Formula & System & Method & Local moment μ(SiHF) (within atomic spheres, t = 11.8 fs) [μB] & Local moment μ(SiHF) (within atomic spheres, t = 22.3 fs) [μB] & Local moment μ(SiHF) (within atomic spheres, t = 37.3 fs) [μB] & Local moment μ(SiHF) (within atomic spheres, t = 61.3 fs) [μB] & Local moment μ(SiHF) (within atomic spheres, t = 106.3 fs) [μB] & Local moment μ(SiHF) (within atomic spheres, t = 157.3 fs) [μB] \\
\hline
Si(100)-(2×1), with one H on each dimer atom, then modified (added HF: 0.8 per nm²) & recoil ejection of SiHF from the surface, kick along the outward normal to the group SiHF as a whole, which has 2 Si-Si bonds to the surface and whose Si lies 1.34 Å below the highest atom, 1.18 nm² cell at 0 K, one trajectory after a recoil of 6.135 eV & r2SCAN molecular dynamics & 0.00 & 0.00 & 0.00 & 0.25 & 0.00 & 0.00 \\